First-principles data

Ge5Si2C9 (P1, no. 1), Sb_Ge (site 2 of 5), 1 out of 15 by r²SCAN+SOC => N(E) within ~0.4 eV of EF 0.152 states/eV per atom